Calculated properties

Formula & Symmetry & System & Method & Remark & Result & experiment \\
\hline
Cu$_2$InGaTe$_4$ & I-4 & - & r2SCAN meta-GGA & - & density 5.921 g/cm³; mean distance to the nearest neighbour 2.615 Å; lattice constant a 6.130 Å; lattice constant c 12.27 Å; mean distance from the Te site to its 4 nearest neighbours 2.659 Å & - \\
Sr2ZnO2Cl2 & C2/m & - & r2SCAN meta-GGA & - & formation energy -2.55 eV per atom & - \\
SbSeCl & P3m1 & - & r²SCAN+D3(BJ) & - & theoretical band gap 1.14 eV & - \\
hcp Cd & - & [11-20] axis strained uniaxially by -1.5% & r2SCAN meta-GGA & doubtful: the k-mesh, or the interpolation on it, may be too coarse & electron-phonon coupling constant λ 0.797; electrons' mean free path at 300 K 10.10 nm & unstrained Cd (P63/mmc): electron–phonon coupling constant 0.4 (empirical, from tunnelling, Tc and specific heat) \\
NaAlS$_2$ & I-42d & - & PBEsol+SOC & - & hole mass (harmonic mean over directions) 0.749 m_e & - \\
AlRu$_2$B$_2$ & P4/mbm & - & r2SCAN meta-GGA & - & volume 10.2 Å³ per atom & - \\
Fr2AsOCl4F & I4mm & -1.6% uniaxial strain along [001] & HSEsol & - & theoretical band gap 3.43 eV & - \\
AlIn$_3$Si$_2$S$_2$ & C2 & - & revTPSS & - & theoretical smallest direct gap 1.067 eV & - \\
BaMgTe$_2$ & Cm & - & DFT (PBEsol) & - & static dielectric constant 15.8 & - \\
CrB-type YSi & - & - & PET-OMat-S (machine-learned potential) & without LO-TO splitting & highest zone-center phonon frequency 334 cm⁻¹ & - \\
GaY$_4$N$_5$ & Imm2 & - & HSE06 hybrid DFT & - & theoretical smallest direct gap 3.048 eV & - \\
ZnNi$_2$In & P4/mmm & - & DFT (PBEsol) & - & volume 13.3 Å³ per atom & - \\
SnGe$_5$ & P6$_3$mc & - & r²SCAN+SOC & doubtful: it includes the strain energy of another functional's geometry & formation energy 0.06 eV per atom & - \\
Y$_2$S$_2$Se & Immm & - & EV93 & - & theoretical smallest direct gap 2.498 eV & - \\
Cs$_2$KRbAu$_4$Se$_4$ & Imm2 & - & r2SCAN meta-GGA & - & volume 34.5 Å³ per atom & - \\
Al$_2$BAs$_3$ & I-4m2 & - & r2SCAN meta-GGA & - & elastic constant C33 167.6 GPa; elastic constant C44 66.59 GPa; Poisson's ratio (Hill average) 0.239; Vickers hardness (empirical estimate) 8.492 GPa; longitudinal speed of sound in a polycrystal 6.349 km/s; transverse speed of sound in a polycrystal 3.719 km/s & - \\